DFT results

DFT (r2SCAN) gives Ag2CuGaSe4 (I-4) a 450 nm reflectance of 14 %, a 550 nm reflectance of 4 %, a 633 nm reflectance of 15 % and a 650 nm reflectance of 24 %.